DFT results

[r²SCAN] regular O atom near the interface of SiO2 on 4H-SiC(1-100), 1.2 Å into the amorphous SiO2 from interface 2, total charge +1, reaction: H in a bond of the channel → H on the interface's O (remark: one path at one site in one model; only H's modes are counted; not checked against measurements): zero-point energy of the transition state minus that of the reactant state, with hydrogen = -0.127 eV, ΔZPE of the forward barrier for D = -0.090 eV, change in reverse barrier height due to zero-point energy, H case = -0.139 eV, zero-point energy correction to the reverse barrier for deuterium = -0.098 eV, zero-point energy contribution to ΔE of reaction, with hydrogen = 0.012 eV, ΔZPE of reaction for D = 0.009 eV
[r²SCAN] V_O defect in the interface region of Al2O3 on Al0.25Ga0.75N(0001), 2.9 Å into the amorphous Al2O3 from interface 2, the N face, (000-1), of Al0.25Ga0.75N against Al2O3, total charge +1, reaction: H in the O vacancy → the vacancy + H on a nearby anion (remark: one path at one site in one model; only H's modes are counted; not checked against measurements): zero-point energy of the transition state minus that of the reactant state, with hydrogen = -0.083 eV, ΔZPE of the forward barrier for D = -0.059 eV, change in reverse barrier height due to zero-point energy, H case = -0.144 eV, zero-point energy correction to the reverse barrier for deuterium = -0.102 eV, zero-point energy contribution to ΔE of reaction, with hydrogen = 0.062 eV, ΔZPE of reaction for D = 0.044 eV